DFT results

With DFT (r2SCAN), we obtain for Pd3AuS4 in #47 a magnetization M of 0.00 μB/atom. Calculations on zinc orthotitanate in #122 with r2SCAN+rVV10 yield a magnetization M of 0.00 μB/atom. Calculations on Y2ScN3 in #164 with r2SCANh yield a magnetization M of 0.00 μB/atom. With r2SCAN+U, we obtain for tungstic oxide in #175 a magnetization M of 0.00 μB/atom. Calculations on CsHf10RhZn3Bi4 in #99 with r2SCAN+rVV10 yield a magnetization M of 0.00 μB/atom. With DFT (r2SCAN), we obtain for Zr2Si2AsSe in P4/nmm a magnetization M of 0.00 μB/atom. With DFT (r2SCAN), we obtain for Pt2SbTe3 in #2 a magnetization M of 0.00 μB/atom. With DFT (r2SCAN), we obtain for Sc9ThN10 in #83 a magnetization M of 0.00 μB/atom. With DFT (PBEsol), we obtain for Sc3SnB5 in #187 a magnetization M of 0.00 μB/atom. Calculations on KSc3S5 in #11 with r2SCAN+rVV10 yield a magnetization M of 0.00 μB/atom. Calculations on Cs2AgCrTe4 in #70 with r2SCAN+rVV10 yield a magnetization M of 0.00 μB/atom. With DFT (r2SCAN), we obtain for TaV2C in #63 a magnetization M of 0.00 μB/atom. With DFT (r2SCAN), we obtain for Mg3Pt5B in #189 a magnetization M of 0.00 μB/atom. Calculations on TiTa3Si2 in #65 with DFT (PBEsol) yield a magnetization M of 0.00 μB/atom. With DFT (r2SCAN), we obtain for Co17Ni12 in #217 a magnetization M of 1.38 μB/atom. Calculations on ThRhAsO in #129 with DFT (r2SCAN) yield a magnetization M of 0.00 μB/atom.